Simulation summary

MgZn3SSe3 (P3m1) by r²SCAN -> lattice parameter a 3.996 Å, unit-cell edge length c 13.17 Å
stannite-type Cu2ZnGeS4, Pt_Ge defect, 1 of 4 replaced by DFT-LDA (remark: doubtful: it includes the strain energy of another functional's geometry) -> substitution energy E_sub 1.73 eV
Fe3Co2Ni (P3m1, no. 156), (11-20) surface plane, film thickness 6.1 Å by HISS (remark: not the ground state) -> calculated band gap 0.00 eV
CsYCdBr6 (P312, no. 149), neutral Br_i defect, supercell size: 27 atoms by GGA-PBEsol -> net μ_spin per cell 1 μB, maximum atom-resolved spin moment 0.396 μB
MgMoIr2 (P4/mmm, no. 123), W_Mo defect, 1 of 8 replaced by GGA-PBEsol -> DOS within ~0.4 eV of EF 0.581 states/eV per atom
Ga7P2As5 (I-4m2, no. 119), Bi_As defect (site 3 of 3), 1 of 10 replaced by r2SCAN+D3(BJ)-ATM -> substitution energy E_sub 1.45 eV
FeB-type TiB, Al_B defect, 1 of 16 replaced by SevenNet-l3i5 (machine-learned potential) -> substitution energy E_sub 3.09 eV
CaZn11 (I41/amd, no. 141) by PET-OMat-S (machine-learned potential) -> formation enthalpy -0.17 eV atom⁻¹
Zr4AlIn (Amm2, no. 38) by MACE-MPA-0 (machine-learned potential) -> volume 21.4 Å3/atom
Ni7Si (Fm-3m, no. 225), Ge_Si defect, 1 of 4 replaced by PBEsol+DMFT -> maximum long-time d-shell magnetic moment in the paramagnetic phase 0.263 μB, largest unscreened (instantaneous) d-shell local moment 1.044 μB
TiSn2Pt2Se10 (C2/m, no. 12) by HSE06+D3(BJ) -> calculated band gap 0.38 eV
ScPd3Au3 (R-3), (10-11) surface, 11.8 Å film by r2SCAN+SOC -> WF 4.71 eV